Computed values

formula & symmetry & system & method & remark & result \\
\hline
delafossite AgRhO2 & R-3m & Mn substituting for Ag, 14.3% Mn & PBEsol+U & doubtful: the moment doesn't fit the electron count, so bands are partly filled on this k-mesh & net magnetic moment of the simulation cell (spin only) 4.444 μB; max. atomic spin moment m$_s$ 4.455 μB \\
MgSn$_4$GeO$_6$ & Pmm2 & - & r2SCAN+rVV10 & - & mass per unit volume 5.586 g/cm^3; average nearest-neighbor distance 2.077 Å; cell parameter a 3.795 Å; b-axis lattice constant 11.11 Å; unit cell dimension c 4.708 Å; mean nearest-neighbour (NN) distance of tin for a coordination number of 4 2.202 Å \\
In4TeSeS2 & Cm & - & PBE+D3(BJ) & - & lowest zone-center optical phonon frequency (negative if imaginary) 38.36 cm⁻¹ \\
monoclinic Ba$_2$BiTaO$_6$ (010) surface & - & 9.1 Å thin film & r²SCAN & - & average nearest-neighbor distance 2.143 Å; distance between the top and bottom atomic planes of the slab 8.465 Å; shortest interatomic distance d$_{min}$ 1.872 Å \\
Ti$_2$CN & Pmmn & - & optB88-vdW & - & mean density of states in a window of roughly ±0.2 eV centred on E$_F$ 0.290 states/eV per atom \\
CoCuAl2 & Pmn21 & - & PET-OMat-S (machine-learned potential) & without LO-TO splitting & maximum zone-center phonon frequency (no LO-TO splitting) 370 cm⁻¹ \\
IrCuAl4 & I422 & - & GGA-PBEsol & - & mean atomic volume 15.0 Å³ per atom \\
Hf2CuZnSi4 & P-4m2 & Al substituting for Zn, 1 in 4 & MACE-MPA-0 (machine-learned potential) & - & energy of substitution -0.23 eV \\
IrCu (11$\bar{2}$0) surface & R$\bar{3}$m & 5.3 Å thin film & GGA-PBEsol & - & mean density of states in a window of roughly ±0.2 eV centred on E$_F$ 1.172 states/eV per atom \\
strontium telluride & - & thin (110)-oriented layer, thickness ≈ 9 Å, Zn substituted for the outermost Sr & GGA-PBE & - & EA 5.47 eV \\
anti-CdI2-type dititanium oxide (11$\bar{2}$0) surface & - & 7.4 Å thin film & GGA-PBE & - & mean density of states in a window of roughly ±0.2 eV centred on E$_F$ 0.907 states/eV per atom \\
Ta2SSe3 & P3m1 & I substituting for Se (site 3 of 3), 1 in 12 & BLYP & doubtful: it includes the strain energy of another functional's geometry & energy of substitution 0.27 eV \\
K4Ag2NbVS8 & F222 & - & GGA-PBE & - & ΔH$_f$ -0.99 eV atom⁻¹ \\
NaLaZr$_2$O$_6$ & Imm2 & substitutional N on the O site (site 2 of 3), site fraction 1/18 & GGA-PBEsol & - & net magnetic moment of the simulation cell (spin only) 0.999 μB; max. atomic spin moment m$_s$ 0.507 μB \\
CrMn$_2$Se$_3$ (100) surface & Immm & 3.7 Å thin film & GGA-PBEsol & - & work function Φ 4.45 eV \\
Cd6S4TeSe & C222 & - & RPBE & doubtful: it includes the strain energy of another functional's geometry & mixing energy relative to Cd$_3$S$_2$Se and Cd$_3$S$_2$Te in the I$\bar{4}$m2 structure 1.369 meV per atom \\
ordered Sc$_{0.6}$Ga$_{0.4}$N (100) surface & C2/m & 9.0 Å thin film & PW91 & - & theoretical VBM–CBM gap 0.89 eV \\
TiPtSi$_2$ & Pmn2$_1$ & - & MACE-MPA-0 (machine-learned potential) & - & ΔH$_f$ -0.57 eV atom⁻¹ \\
molybdenum mononitride & P6$_3$/mmc & substitutional W on the Mo site (site 1 of 2), site fraction 1/16 & LDA & - & cell parameter a 2.823 Å; unit cell dimension c 11.26 Å; average distance from the dopant site to its 6 nearest neighbors 2.112 Å; ΔV$_{atom}$/V$_{atom}$ 0.181 % \\
InGaAlBSb$_4$ (010) surface & Cm & 10.7 Å thin film & r²SCAN & doubtful: it includes the strain energy of another functional's geometry & specific surface energy 0.34 J/m2 \\
skippenite (Bi$_2$Se$_2$Te) & R$\bar{3}$m & substitutional As on the Te site, site fraction 1/7 & PBE+D3(BJ) & - & cell parameter a 4.213 Å; unit cell dimension c 28.90 Å; average distance from the dopant site to its 6 nearest neighbors 3.047 Å; ΔV$_{atom}$/V$_{atom}$ -1.770 % \\
antifluorite Li2S & Fm-3m & - & r2SCANh & - & theoretical widest band gap in the vicinity of the Fermi level 4.453 eV; theoretical energy of the lowest unoccupied state relative to the highest occupied state 4.453 eV \\
BaSrTiNbO$_6$ & F$\bar{4}$3m & - & AM05 & - & mean atomic volume 12.8 Å³ per atom \\
Ga2PAs & P2 & neutral As-on-P antisite (site 2 of 2), 32-atom cell, from the pure elements & LAK & doubtful: it includes the strain energy of another functional's geometry & defect formation energy 0.33 eV \\